Simulation summary

Compound & Case & Method & Remark & Result \\
\hline
Ge substituting for W in amorphous WSi$_{2}$ & averaged over the different sites & PBEsol on r²SCAN geometries & not checked against measurements; a learned potential made the glass & substitutional energy with respect to bulk germanium and bulk tungsten 1.69 eV \\
substitutional Nb at a lattice site 5.2 Å below the ferromagnetic Ni(100) surface & - & BEEF-vdW on rescaled rev-vdW-DF2 geometries & the same calculation in rev-vdW-DF2 missed its lab check on pure metals & E$_{f}$(Nb_Ni) vs. solid Nb and FM bulk Ni -0.68 eV \\
W substituting for Zr in amorphous Ni$_{50}$Zr$_{50}$ & averaged over the different sites & r²SCAN & not checked against measurements; a learned potential made the glass; only 2 sites gave a value & substitutional energy with respect to bulk tungsten and bulk zirconium 1.09 eV \\
Al-terminated NiAl(100) surface with one Al atom at 5.7 Å depth replaced by Ir & - & rev-vdW-DF2 & this method missed its lab check on pure metals; the clean slab may be magnetic & substitution energy E$_{sub}$ (Ir on the Al site, elemental solid reference states) 1.41 eV \\
Zr_Si defect 2.6 Å beneath the Si-terminated MnP-type RhSi(011) surface & axes chosen so that b < a < c & rev-vdW-DF2 & this method missed its lab check on pure metals & substitution energy E$_{sub}$ (Zr on the Si site, elemental solid reference states) 0.39 eV \\
Re substituting for Ta in amorphous Ir$_{45}$Ta$_{55}$ & averaged over the different sites & r²SCAN & not checked against measurements; a learned potential made the glass; only 2 sites gave a value & substitutional energy with respect to bulk rhenium and bulk tantalum -0.04 eV \\
Sc in place of one Rh atom 5.2 Å below the Rh(110) surface & - & r²SCAN+rVV10 on rescaled rev-vdW-DF2 geometries & the same calculation in rev-vdW-DF2 missed its lab check on pure metals; run without spin, though it may be magnetic & substitution energy E$_{sub}$ (Sc on the Rh site, elemental solid reference states) -2.23 eV \\
Re substituting for Ta in amorphous Cu$_{50}$Ta$_{50}$ & averaged over the different sites & RPBE on r²SCAN geometries & not checked against measurements; a learned potential made the glass; only 2 sites gave a value & substitutional energy with respect to bulk rhenium and bulk tantalum -0.11 eV \\
Sc in place of one Ti atom 0.8 Å below the Si/Ti-terminated TiSi(210) surface & axes b < c < a & rev-vdW-DF2 & this method missed its lab check on pure metals & substitution energy E$_{sub}$ (Sc on the Ti site, elemental solid reference states) -0.04 eV; energy of segregation from the corresponding site 5.1 Å deep to this site (negative if favorable) -0.22 eV \\
Mo/Si-terminated tetragonal MoSi$_{2}$(110) with one Mo atom at 4.6 Å depth replaced by Pd & - & rev-vdW-DF2 & this method missed its lab check on pure metals & substitution energy E$_{sub}$ (Pd on the Mo site, elemental solid reference states) 1.99 eV \\
Hf substituting for one Si atom at a depth of 5.0 Å in Ni/Si-terminated NiSi(010) & axes chosen so that b < a < c & rev-vdW-DF2 & this method missed its lab check on pure metals & substitution energy E$_{sub}$ (Hf on the Si site, elemental solid reference states) 0.79 eV \\
La substituting for W in amorphous W$_{39}$Si$_{23}$N$_{38}$ & averaged over the different sites & r²SCAN & not checked against measurements; a learned potential made the glass & substitutional energy with respect to bulk lanthanum and bulk tungsten -0.17 eV \\